| Formula | Case | Theory | Remark | W 4f7/2 BE (vs. E_F, one-point calibration to experiment) [eV] | ΔBE(W 4f7/2) vs. the substrate peak [eV] |
|---|---|---|---|---|---|
| adsorbate-free W(110) | surface W atom (bonded to 10 W, and to N of the adsorbate; 0.1 Å above the adsorbate-free surface's top heavy atom) beside intact adsorbed SiMe3(NEt2), 0.88 nm⁻² coverage | RPBE ΔSCF on r2SCAN+rVV10 geometries | its lab check passed, but had no case like this | 31.28 | -0.11 |